Simulation summary

DFT (r2SCAN) run on hafnium nickel phosphide Hf2NiP (P21/m, no. 11) (remark: −2.34 eV and −2.74 eV on other faces) finished: adsorption energy E_ads of O at the r2SCAN level = -2.57 eV